Computed values

Ni₂ScTaO₆ in #146 | r²SCAN+U | rms thermal displacement of O atoms parallel to c at 298 K: 0.075 Å | rms thermal displacement of O atoms normal to the c axis at 298 K: 0.071 Å